First-principles data

[r2SCAN+D3(BJ)-ATM] monoclinic Ca4PBiCl2 (P2/m): electron effective mass m* = 0.41 m_e
[TASK] CdHg2ZnSTe3 (Amm2) (remark: doubtful: the gap is so narrow that the bands may be inverted): electron effective mass m* = 0.06 m_e